Calculated properties

Compound, Space group, Theory, Bulk elastic modulus [GPa]
PbBa2Br3I3, "P-62m, no. 189", GGA-PBEsol, 33
Ba2MgAl2As4, C2/m, GGA-PBEsol, 48
InMo4GeC2, "P-6m2, no. 187", PET-OMat-S (machine-learned potential), 177
barium yttrium oxide (BaY2O4), "Fd-3m, no. 227", SevenNet-0 (machine-learned potential), 100
Y4N2STe2, "C2/m, no. 12", GGA-PBEsol, 65
nickel platinum silicide (NiPtSi2), "Pmn2_1, no. 31", HSE, 188
Ta5WAu2 intermetallic, "P-4m2, no. 115", PET-OMAD-S (machine-learned potential), 207
ordered Sn0.125Si0.875C, "Pmm2, no. 25", GGA-PBEsol, 208
AlPtNi12Cu2 intermetallic, "I4/mmm, no. 139", MACE-MPA-0 (machine-learned potential), 187
platinum iron nickel silicide (Pt2FeNi2Si2), "C2/m, no. 12", SevenNet-0 (machine-learned potential), 170
W6Si3CN2, "P2, no. 3", r²SCAN, 270
ordered Cd0.25Zn0.75O, "I-42m, no. 121", GGA-PBEsol, 134